Calculated properties

We ran rev-vdW-DF2 on SiHCl3 adsorbed on Si-terminated PtSi(011) (axes b < a < c) precovered with 3.8 PF3 per nm² (1.58 nm² cell) (remark: the layer has a lower arrangement that the search missed) and found that its net QTAIM charge on the adsorbate is 0.01 e, its adsorption-induced work function shift Δφ is 0.22 eV and its ω_max of the adsorbate (harmonic) is 2239 cm-1. When solid Fe(C9H11O)(C5H5) (C9H11O has SMILES CCCC([O-])=C1C=CC=C1) (molecular crystal, space group P212121, 4 formula units per primitive cell) is calculated with PBE0-D4//rev-vdW-DF2 (remark: the same calculation in rev-vdW-DF2 missed its lab check on differences between like compounds; melting and decomposition are ignored; this method overstates metal-organics' vapor pressures, on average over tenfold), the base-10 logarithm of the vapor pressure in Pa at 25 °C is 0.0, the base-10 logarithm of the vapor pressure in Pa at 75 °C is 2.4, the base-10 logarithm of the vapor pressure in Pa at 125 °C is 4.2, the base-10 logarithm of the vapor pressure in Pa at 175 °C is 5.5 and the T_subl at p_sat = 1 Torr is 342 K. We ran ωB97X-D3(BJ) on gaseous Ti(NMe2)3(SMe)⁻ (doublet, anion of: tris(dimethylamido)(methanethiolato)titanium) and found that its center-to-ligand d_min(Ti–N) is 1.969 Å, its max. central atom-ligand distance d(Ti-N) is 1.981 Å, its r(Ti-S) is 2.413 Å, its min ∠N-Ti-N is 108 deg, its maximum N-Ti-N angle is 112 deg and its minimum N-Ti-S angle is 107 deg. We ran ωB97X-D3(BJ) on the transition state for conversion of Pt(CH3)2(CO)2 and HI into Pt(CH3)I(CO)2 and CH4 by homogeneous vapor-phase protonolysis (singlet path) and found that its d(H–C) of the forming bond is 1.46 Å and its Mayer bond order of the incipient H···C bond is 0.29. We ran r2SCAN+rVV10 on the band of the Ru-F stretch of F bonded to Ru and W (mixed with the skeletal bend at W bonded to five F and three Ru; one mode per cell) at the reacting site before the step WF5* → WF4* + F* (earlier: WF6 dissociates at its bond to F) on bare Ru(0001) (1.0 nm² cell) and found that its mean bond length ⟨r⟩ of the stretching bonds is 2.255 Å, its Cartesian harmonic force constant k coupling the two atoms along their bond is 2.2 eV/Å² and its share of the assigned vibration in the band is 71 %. We ran PBEsol ΔSCF on HSE06 geometries on an O atom (bonded to 2 Si at 1.64 to 1.66 Å with an angle of 163°; 3.5 Å from the defect's centre; 1.0 Å into the amorphous SiO2 from the interface at the Si face (0001) of 4H-SiC) at an O vacancy with added F (charge +1; 0.9 Å into the amorphous SiO2 from the interface at the Si face (0001) of 4H-SiC) in a stack of SiO2 on the polar planes of SiC (4H polytype) (remark: atoms' shifts narrowly missed their lab check; one small model of the interface) and found that its O 1s chemical shift relative to the same atom in the absence of the defect is 0.42 eV, its initial-state part of the defect-induced O 1s BE shift (same atom, with vs. without the defect) is 0.45 eV and its final-state term of ΔE_B(O 1s) relative to the same atom in the defect-free model is -0.03 eV. We ran r2SCAN+rVV10 on CF2 adsorbed on OH-terminated amorphous Ta2O5 (4.7 OH nm⁻²) (coverage 0.79 per nm², intact) (remark: not checked against measurements; one small patch, and a learned potential made the glass; the surface is metastable, as it has a lower form; at best metastable, as a reacted form is lower in r2SCAN+rVV10; a bond of the surface opens) and found that its binding energy to the surface (negative if bound) is -1.42 eV. We ran ωB97X-D3(BJ) on the gas-phase addition WOF4 + SiH3N(CH3)2 → W(N(CH3)2)(SiH3O)F4 and found that its entropy of activation at 298 K with respect to the free reactants (singlet channel, 1 bar standard state) is -199.9 J/(mol K) and its ZPVE term in the enthalpy barrier for the singlet channel with respect to infinitely separated reactants is 8.9 kJ/mol. When gaseous C(OH)2 (name: dihydroxocarbon) is calculated with binary-encounter-Bethe (BEB) theory on G0W0 levels//ωB97X-D3(BJ) (remark: this method missed its lab check), the total electron-impact ionization cross section at the peak is 5.75 Å². We ran DFT-HSE06 on V_O near the a-Al2O3/a-SiO2 interface (2.6 Å into the amorphous Al2O3 from interface 1) (remark: one site in one model; one charge is only metastable; the glass itself may hold the carrier; this method missed its lab check) and found that its E(0/-1) − E_V, with E_V of amorphous Al2O3 is 5.98 eV and its E(0/-2) − E_V, with E_V of amorphous Al2O3 is 5.45 eV. When lithium replacing magnesium in rock-salt MgO (charge +1, spin 1, about Cs symmetry, nucleus: O with 6 Mg at 2.08 to 2.14 Å, 2.95 Å from the atom with the most spin, mean of 2 alike) is calculated with r2SCAN on HSE06 geometries (remark: HSE06, which gave the structure, may spread the hole too far; in a test radical the isotropic part was over 25% off the all-electron value), the ¹⁷O Fermi contact term is -2.35 MHz and the uniaxial hyperfine constant b of the oxygen-17 nucleus (A∥ = a + 2b) is -3.32 MHz. We ran DFT-r2SCAN on the recoil ejection of Al from the surface of initially adsorbate-free Al(110) slab with Cl added at an areal density of 4.4 nm⁻² (kick along the outward normal to the Al atom, which has 7 Al-Al and 2 Al-Cl bonds to the surface and lies 2.12 Å below the highest atom, 0.90 nm² cell at 0 K) and found that its mean d_Al-Al to the surface prior to the kick is 2.85 Å, its average Al-Cl bond length to the surface before the kick is 2.48 Å, its pre-recoil Bader charge Q_B of the Al that receives the kick is 0.66 e, its pre-recoil average Bader net charge of the aluminum atoms bonded to it is 0.16 e and its pre-recoil average Bader net charge of the chlorine atoms bonded to it is -0.86 e. We ran DFT-PBEsol on NaCl-type CaO with 1 Be substituted for Ca per 16 formula units (stress-free, space group R3m, pseudocubic axes a ≤ b ≤ c) (remark: not checked against measurements) and found that its lattice parameter a is 4.749 Å, its unit cell parameter b is 4.749 Å, its unit-cell edge length c is 4.749 Å, its V_f.u. is 26.77 Å3 and its maximum lattice angle deviation from 90° is 0.6 deg. When nitrogen replacing oxygen paired with nitrogen replacing oxygen in monoclinic ZrO2 (charge +3, spin 1/2, on the O site with 3 Zr at a mean 2.09 Å and the O site with 3 Zr at a mean 2.09 Å, about C1 symmetry, nucleus: Zr with 6 O at 2.04 to 2.26 Å and 1 N at 2.49 Å, 2.49 Å from the atom with the most spin) is calculated with DFT-HSE06, the quadrupole interaction constant eQV_zz/h for zirconium-91 is -53.5 MHz, the η is 0.43, the integrated spin magnetization in the atom's Voronoi volume is 0.021 electrons, the s-orbital spin population in the atom's PAW sphere is 0.003 electrons, the l = 1 component of the spin population in the atom's PAW sphere is 0.002 electrons and the atomic d spin population ρ_d (PAW sphere) is 0.011 electrons. We ran DFT-HSE06 on substitutional tungsten in cubic diamond (C) (charge 0, spin 1, about Td symmetry, nucleus: C with 4 C at 1.52 to 1.54 Å, 5.07 Å from the atom with the most spin, mean of 12 alike) and found that its carbon-13 contact hyperfine coupling is 1.03 MHz, its ¹³C anisotropic hyperfine parameter b (A∥ = a + 2b) is 0.13 MHz and its integrated spin magnetization in the atom's Voronoi volume is 0.001 electrons. When the band of the symmetric Ge-H stretch of GeH3 bonded to Ge (mixed with the symmetric Ge-H stretch of GeH3 bonded to Si; one mode per cell) at the reacting site after the step Ge2H6(g) → GeH3* + GeH3* (at two bonded surface atoms (bare Si and bare Ge)) on otherwise H-passivated (110) surface of Si (1.3 nm² cell) is calculated with r2SCAN+rVV10 (remark: the product may have lower forms), the harmonic frequency is 2115 cm-1, the anharmonic frequency (Morse estimate) is 2037 cm-1 and the harmonic wavenumber ν̃ of the deuterated analogue (D instead of H) is 1500 cm-1. We ran r2SCAN on r2SCAN+rVV10 geometries on an N atom (bonded to N) of intact adsorbed N2 on bare m-HfO2(001) surface (coverage 0.95 per nm²) (remark: the surface is metastable, as it has a lower form) and found that its ground-state QTAIM charge of N is 0.36 e. We ran DFT-r2SCAN on an O atom (bonded to 2 In and 2 Ga; 3.58 Å from the defect) at an O vacancy (charge +2; the missing O was bonded to 2 In and 1 Ga; nearest metals In at 1.9 Å, In at 2.3 Å, Ga at 2.6 Å, Ga at 3.1 Å and In at 3.2 Å) in non-crystalline In-Ga oxide of metal composition In:Ga = 1:1 (remark: not checked against measurements; a learned potential made the glass; without the cell's charged background, about 0.2 eV higher per unit of positive charge; with the core hole its sign may differ) and found that its initial-state ΔBE(O 1s) vs. the O mean in the defect-free film is 0.12 eV and its change in the atom's initial-state O 1s binding energy on introducing the defect is 0.06 eV. When hafnium replacing silicon in titanium silicide (TiSi2) in Cmcm, No. 63 (the lowest of the inequivalent sites, rich limits set by the pure elements or spontaneous vacancies, ignoring other compounds) is calculated with RPBE on r2SCAN geometries (remark: not checked against measurements), the heat of solution of bulk hafnium at the Ti-rich limit is 0.29 eV and the heat of solution of bulk hafnium at the Si-rich limit is 0.97 eV. When polar orthorhombic (Pca21) ZrO2 with Ga on 3.12% of the cation sites and V on 3.12% of the cation sites (stress-free, one quasi-random Zr30GaVO64 cell, single domain, axis 1 the long one and 3 along the polarization as counted from fluorite) is calculated with DFT (LDA) (remark: not checked against measurements), the piezoelectric coefficient e33 is -1.93 C/m2, the piezoelectric coefficient e31 is -1.88 C/m2, the piezoelectric coefficient e32 is -2.05 C/m2, the piezoelectric coefficient e15 is -0.25 C/m2 and the piezoelectric coefficient e24 is 0.86 C/m2. When dissolved Si in MoC in P-6m2 (rich limits set by the pure elements or spontaneous vacancies, ignoring other compounds) is calculated with RPBE on r2SCAN geometries (remark: not checked against measurements), the activation energy for interstitial diffusion at equilibrium under Mo-rich conditions, referenced to the most stable site is 3.99 eV and the activation energy for interstitial diffusion at equilibrium under C-rich conditions, referenced to the most stable site is 3.62 eV. We ran DFT-r2SCAN on Ca on Ti's site in rhombohedral BaTiO3 in R3m and found that its distance between Ca and its nearest neighbor O in the 0 charge state is 2.20 Å, its off-center displacement of Ca (charge state 0) is 0.12 Å, its distance between Ca and its nearest neighbor O in the -2 charge state is 2.22 Å and its off-center displacement of Ca (charge state -2) is 0.11 Å. We ran r2SCAN+rVV10 on rescaled r2SCAN geometries on Ar bound to the Pt vacancy in PtAl2 intermetallic in Fm-3m, No. 225 (Ar next to 8 Al, including the vacancy's formation, Ar taken from Ar gas, removed Pt referred to the pure element) (remark: not checked against measurements) and found that its energy of solution ΔE_sol (ZPE not included) is 6.42 eV and its solution energy with zero-point vibrational energy (ZPVE) evaluated at the r2SCAN level is 6.44 eV. We ran r2SCAN+rVV10 on RuCp2 adsorbed on β-Si3N4(10-10) with 4.5 NH2 and 4.5 NH per nm² (coverage 0.76 per nm², intact) and found that its net atoms-in-molecules (Bader) charge on the adsorbate is -0.02 e and its shift in the local vacuum level above the surface upon adsorption is -0.04 eV. We ran transition-state theory on RPBE with r2SCAN+rVV10's prefactor on an isolated Ni adatom on Rh(100) (remark: the same calculation in r2SCAN+rVV10 missed its lab check on barriers; the prefactor is assumed, and may be tenfold off) and found that its per-path rate constant for adatom exchange with a surface atom at 25 °C is 3.9e-08 s⁻¹, its per-path rate constant for adatom exchange with a surface atom at 100 °C is 0.00040 s⁻¹, its per-path rate constant for adatom exchange with a surface atom at 250 °C is 15 s⁻¹ and its per-path rate constant for adatom exchange with a surface atom at 400 °C is 5400 s⁻¹. When O trapped at a vacancy of Ti in RuTi in Pm-3m (O next to 1 Ru and 4 Ti, one Ru atom moved from its own site to a site of Ti, including the vacancy's formation, O taken from O2 gas, removed Ti referred to the pure element) is calculated with PBEsol on rescaled r2SCAN geometries (remark: not checked against measurements), the energy of solution ΔE_sol (ZPE not included) is 0.80 eV and the solution energy with zero-point vibrational energy (ZPVE) evaluated at the r2SCAN level is 0.84 eV. When one HF molecule in B-doped silica glass with B/Si = 4/15 (simulated as Si30B8O72) (at one cell's lowest site, centred 2.69 Å from the nearest atom of the undisturbed glass, closest contact H to O 1.75 Å, at rest) is calculated with r2SCAN+rVV10 (remark: the glass is a bond-switching model), the highest harmonic vibrational wavenumber of the guest in the rigid glass is 3630 cm-1, the 2nd highest harmonic vibrational wavenumber of the guest in the rigid glass is 680 cm-1, the harmonic wavenumber ν̃ of the 3rd highest guest mode in a rigid glass matrix is 610 cm-1, the harmonic wavenumber ν̃ of the 4th highest guest mode in a rigid glass matrix is 160 cm-1, the harmonic wavenumber ν̃ of the 5th highest guest mode in a rigid glass matrix is 90 cm-1 and the harmonic wavenumber ν̃ of the 6th highest guest mode in a rigid glass matrix is 80 cm-1. When interstitial Cl in amorphous Ga-Zn oxide (Ga:Zn = 2:1) is calculated with DD-PBE0 (remark: a learned potential made the glass; not checked against measurements; a lower hop is often missed; one hop doesn't show how mobile it is), the σ(E_m,min) over sites, Cl single hop, q = -1 is 0.28 eV. When As on O's site in bixbyite In2O3 in Ia-3 (charge +2, spin 1/2, about C1 symmetry, nucleus: In with 6 O at 2.10 to 2.24 Å, 3.27 Å from the atom with the most spin) is calculated with PBEsol on HSE06 geometries (remark: this charge is never the stable one; the isotropic part lacks core polarization), the isotropic hyperfine coupling constant a_iso for ¹¹⁵In is 42.5 MHz and the axial hyperfine parameter b for indium-115 (with A∥ = a + 2b) is 2.76 MHz. When the reaction Si-O + HCl → Si-Cl + H-O of one molecule with one Si-O bond in SiOCN glass (H atomic fraction 11%, model stoichiometry Si40O40N18C10H14) (at one 1.62 Å bond picked for a low transition state, with the attacked Si bonded to 3 O and 1 N, and the leaving O to 2 Si at an angle of 111° to the bond) is calculated with rev-vdW-DF2 on r2SCAN+rVV10 geometries (remark: not checked against measurements; the glass is a bond-switching model), the initial-state energy (molecule next to the bond) referenced to the free gas and the bare glass is -0.34 eV. We ran HSE06 on r2SCAN geometries on a Ga atom (bonded to 4 O; 3.26 Å from the defect) at an O vacancy holding two H (charge 0; as two H on metals; the missing O was bonded to 3 Ga; nearest metals Ga at 1.7 Å, Ga at 1.9 Å, Ga at 2.0 Å, Ga at 3.2 Å and Zn at 3.2 Å) in non-crystalline Ga-Zn oxide of metal composition Ga:Zn = 5:1 (remark: such values missed their lab check; a learned potential made the glass; includes a lasting rearrangement of the glass; the sign means little, as η is near 1) and found that its quadrupole interaction constant C_Q of the ⁷¹Ga nucleus is -22.1 MHz. When Ir migration by the interstitial mechanism in Nb2N in P-31m is calculated with DFT-r2SCAN (remark: not checked against measurements; a lower, disordered structure isn't counted), the migration energy in the (001) plane is 0.70 eV, the migration energy for three-dimensional diffusion is 1.72 eV and the highest saddle-point energy along the Ir diffusion path relative to bulk Ir is 6.57 eV.